Simulation summary

polar orthorhombic HfO2 (space group 29) with cation-site Al at 6.25% and compensating O vacancies on 1.56% of the O sublattice, (111) thin film, in-plane biaxial strain -1%, one Hf30Al2O63 quasirandom supercell, homogeneous ferroelectric switching with the path passing through the tetragonal polymorph / r2SCAN+rVV10 (remark: the tetragonal structure is distorted) / transition-state cell volume normalized per cation site 33.21 Å^3 / theoretical bandgap (at the transition state) 4.34 eV
cubic zinc-blende AlN with 4.17% of the cations substituted by Ca and 2.08% by Ta, cell and ions relaxed to zero stress, single Al45Ca2TaN48 SQS cell / r2SCAN+rVV10 / V/N_cation 21.46 Å^3
ZrO2 with the monoclinic P21/c structure and 6.25% cationic substitution by Si, epitaxially strained to the (111) plane of the polar phase at +1% biaxial strain, in its own lowest-energy orientation, single Zr30Si2O64 SQS / r2SCAN+rVV10 (remark: the monoclinic phase is strongly distorted) / V/N_cation 35.92 Å^3 / σ∥ (mean in-plane stress, tensile positive) 5.7 GPa
antipolar orthorhombic (Pbca) Hf0.5Zr0.5O2 with Y on 6.25% of the cation sites and compensating vacancies on 1.56% of the O sites, clamped to the polar phase's (111) plane at -2% biaxial strain, in its own lowest orientation, one quasi-random Hf15Zr15Y2O63 cell / r2SCAN+rVV10 / V/N_cation 32.90 Å^3 / σ∥ (mean in-plane stress, tensile positive) -8.0 GPa